Q: What does GFN1-xTB (tight binding) give for Al2Ga2BP5 (R3m, No. 160) ([11-20] axis strained uniaxially by -3%)?
A: The energy relative to the unstrained cell is 5.649 meV/atom and the uniaxial stress, positive in tension is -3.093 GPa.

Task: estimate the PET-OMat-S (machine-learned potential) result for SiC (P3m1, No. 156) ([0001] axis strained uniaxially by +2%).
Answer: energy relative to the unstrained cell 6.512 meV/atom and uniaxial stress, positive in tension 9.866 GPa